Calculated properties

GaAlNP (Cm) by r²SCANh+SOC -> calculated largest energy gap near the Fermi level 0.925 eV, calculated E_gap (HOMO-LUMO) 0.925 eV